DFT results

crystal	symmetry	functional	calculated band gap [eV]	expt.
CuRh2O4	I41/amd, No. 141	HSE06 hybrid DFT	1.18	-
Tl3Sr2UTe6	C2/m, No. 12	HSE06 hybrid DFT	0.72	-
GdWO4Br	P-1	HSE06 hybrid DFT	3.67	-
V13Mo3	Amm2, No. 38	r2SCAN meta-GGA	0.00	-
CaTiW(PO4)3	Cc	HSE06 hybrid DFT	1.73	-
Zr2TiTe4	C2/m, No. 12	HSE06 hybrid DFT	0.00	-
AmV2O5	Pmmn, No. 59	HSE06 hybrid DFT	0.46	-
CsKAu2Se2	Amm2, No. 38	r²SCAN+rVV10	1.99	-
Ta4V2C3S3	C2/c	HSE06 hybrid DFT	0.00	-
hcp Pd	-	HSE06 hybrid DFT	0.00	Pd (phase not stated): band gap = 0 eV (a metal, no gap)
ScRuPdAl	Pmmm, No. 47	r2SCAN meta-GGA	0.00	-
Cs6TiS4	P63mc, No. 186	r²SCAN+rVV10	0.30	-
CsK2LiH4	Cmcm, No. 63	r2SCAN meta-GGA	3.81	-
ordered Sr0.5Ca0.5Se	P4/mmm, No. 123	HSE06 hybrid DFT	3.02	-
CuMg30MnO32	P4/mmm, No. 123	r²SCAN+U	0.61	-
Y2PtSi2	P4/mbm, No. 127	HSE06 hybrid DFT	0.00	-
AgTaS3	Cmcm, No. 63	HSE06 hybrid DFT	0.39	-
C14H14N2O2S	P-1, No. 2	HSE06 hybrid DFT	3.45	-
AlMoF6	Fm-3m	HSE06 hybrid DFT	4.51	-
AgCdAlTe3	Cm, No. 8	GW (G0W0 from r²SCAN)	1.55	-
Rb2KAlAs2	Ibam, No. 72	r²SCAN+rVV10	0.99	-
Cs2NaNbF6	Fm-3m, No. 225	HSE06 hybrid DFT	2.29	-
As4O5Cl2	P21/c	r²SCAN+rVV10	3.62	-
Pd6GaSn2	P-62m, No. 189	r2SCAN meta-GGA	0.00	-